Calculated properties

* neutral complex [Mo(OH)4(H2O)2] in water, distorted octahedral, triplet: B3LYP-D4/C-PCM with no outer waters d_min(Mo–OH) 1.922 Å, length of the longest molybdenum–hydroxide bond 2.004 Å, shortest bond distance between molybdenum and an aqua ligand 2.243 Å, longest Mo–OH2 bond length 2.336 Å